Calculated properties

Task: estimate the r2SCAN meta-GGA result for ScNiRuZn in Pmmm.
Answer: L* 79, a* (CIELAB colour) 1, CIELAB b* 7 and CIE 1976 a,b chroma 7